Calculated properties

When Li2SiSe3 (Cmc21) is calculated with strained cells' stresses (r2SCAN), the longitudinal elastic stiffness given to AMSET is 52 GPa.
We ran strained cells' stresses (r2SCAN) on Cu2BeSiTe4 (I-4) (temperature: 300, bands: hse06, carriers: holes, doping: 19) and found that its longitudinal elastic stiffness given to AMSET is 103 GPa.
We ran strained cells' stresses (r2SCAN+rVV10) on ZnAlSbTe (R3m) and found that its longitudinal elastic stiffness given to AMSET is 92 GPa.
When AlSiP (R3m) is calculated with strained cells' stresses (r2SCAN), the longitudinal elastic stiffness given to AMSET is 164 GPa.
When Bi2GeTe4 (R-3m) is calculated with strained cells' stresses (r2SCAN+rVV10), the longitudinal elastic stiffness given to AMSET is 62 GPa.